## ordered Rb0.5K0.5Cl (P4/mmm), 3 + 3 superlattice
DFT-PBE results
B0: 18 GPa
measured: Rb0.5K0.5Cl (alloy, rock salt, Fm-3m): bulk modulus 16.9 GPa (300 K, adiabatic, from single-crystal constants, resonance)

## SiC (P-6m2)
DFT (LDA) results
remark: doubtful
orientationally averaged effective hole mass (harmonic average): 0.685 m_0
measured: SiC (6H, P63mc): hole mass 1 m_e (single overall value)

## RbCuS2 (Cmcm)
DFT (r2SCAN) results
density: 2.769 g/cm3
average distance from each atom to its closest neighbor: 2.491 Å
lattice constant a: 5.779 Å
b-axis lattice constant: 13.35 Å
unit-cell parameter c: 6.630 Å
average distance d_avg from Rb to the 8 nearest atoms: 3.486 Å

## CrFe (P4/mmm), 3 + 3 superlattice
DFT-PBEsol results
E_form: 0.03 eV/atom

## NiIr (Pmmn), 2 + 2 superlattice
PET-OMat-S (machine-learned potential) results
B0: 262 GPa

## ordered Si0.5Ge0.5 (Pmma), 2 + 2 superlattice
PET-OMat-S (machine-learned potential) results
atomic volume: 21.9 Å3/atom

## BiSbSe3, sheet
PBEsol+D3 results
remark: doubtful
EA: 5.03 eV

## CdAlGaS4 (P2), 2 + 2 superlattice
DFT-PBE results
me*: 0.24 m_0

## ordered InAl0.5Ga0.5NAs (Pmm2), 1 + 1 superlattice
DFT-PBE results
atomic volume: 19.1 Å3/atom

## TaPbS2 (P63/mmc)
PET-OMAD-S (machine-learned potential) results
atomic volume: 21.3 Å3/atom

## ordered ScGa0.5Al0.5O3 (R3)
DFT-PBE results
density: 4.455 g/cm3
average distance from each atom to its closest neighbor: 1.954 Å
lattice constant a: 5.165 Å
unit-cell parameter c: 13.68 Å
average distance d_avg from Sc to the 6 nearest atoms: 2.131 Å

## InBNAs (R3m)
DFT (r2SCAN) results
E_form: -0.19 eV/atom